DFT results

a free-standing (010) film of 6 cation layers cut from monoclinic (P21/c) HfO2 (with 2 × (O replaced by NH) on each face per 26 Å² cell) was studied in LDA on r2SCAN+rVV10 geometries (remark: not checked against measurements; sensitive to the arrangement of H), where its magnitude of the difference between its faces' vacuum levels equals 0.00 eV.